Simulation summary

formula	space group	case	measured	theory	remark	result
AlN	P4₂/mnm	(110) facet, 16.8 Å thick	AlN (P63mc): ionisation energy = 9.5 eV (air-exposed epitaxial film, unchanged after sputter and anneal, synchrotron ARUPS)	HSE12s	-	ionization potential (IP) 6.5 eV
Mg3Cd2HgS6	P3m1	Au substituting for Hg, 1 in 4	-	HSE	-	calculated HOMO-LUMO gap 0.000 eV
Ta₄Mo	R3̄m	(0001) facet, 4.7 Å thick	-	HSE	doubtful: it includes the strain energy of another functional's geometry	E_surf 3.4 J m⁻²
PdNiCuIn₂	P3m1	(112̄0) facet, 6.4 Å thick	-	HSE	-	D(E) averaged from about 0.2 eV below to about 0.2 eV above E_F 0.432 states/eV per atom
Sc₈C₃O	R3̄m	point defect In_Sc (next to 3 C), substitution level 1/16	-	r²SCAN	-	D(E) averaged from about 0.4 eV below to about 0.4 eV above E_F 0.626 states/eV per atom
MgGa2GeO6	C2/c	(110) surface, 12.9 Å film	-	r²SCAN	-	ionization potential (IP) 7.7 eV
SnGe12Si3	Pm	P substituting for Ge (site 9 of 12), 1 in 24	-	HSE	-	substitution energy E_sub 0.7 eV
GdCuS2	P21/c	(100) surface, 12.5 Å film	-	GGA-PBEsol	-	mean NN distance 2.358 Å; separation of the film's two opposite outermost atomic planes 11.52 Å; closest atom–atom distance 2.231 Å